| crystal | space group | system | functional | result |
|---|---|---|---|---|
| Sc3Ru2Ir | P4/mmm | on the lattice of Sc3Ru2Ni | DFT (PBEsol) | D(E) averaged from about 0.2 eV below to about 0.2 eV above E_F 0.574 states/eV per atom; Drude plasma frequency for light polarized along c 6.576 eV; orientationally averaged ρλ figure of merit 8.542 10⁻¹⁶ Ω m²; in-plane ρλ product 8.503 10⁻¹⁶ Ω m²; ρλ figure of merit for c-axis transport 8.621 10⁻¹⁶ Ω m² |
| Co2NiIn3 | C2/m, monoclinic | - | DFT (PBEsol) | enthalpy of formation 0.17 eV/atom |
| Ca4BiTeSBr | I-4m2 | - | MS1 | mean atomic volume 30.5 Å^3/atom |
| Ca2NH | P-3m1 | - | rVV10 | calculated energy band gap 1.55 eV |